As measured, SrSO4 (celestite, Pnma) has a formation enthalpy of -345.3 kcal/mol (298 K). With r2SCAN meta-GGA, we obtain for SrSO4 (strontium sulfate) (space group Cmcm) a formation energy of -2.42 eV/atom.

With r2SCAN meta-GGA, we obtain for Eu2MgMoO6 (space group C2/m) a formation energy of -2.93 eV/atom.